Computed values

Formula & Method & Shortest interfacial C–Rh bond, adsorbate C to surface Rh [Å] & Internal C-H bond length of the adsorbate [Å] & d(C–C) in the adsorbate [Å] \\
\hline
C$_2$H$_2$(ads) on Rh(100) & rev-vdW-DF2 & 2.06 & 1.10 & 1.41 \\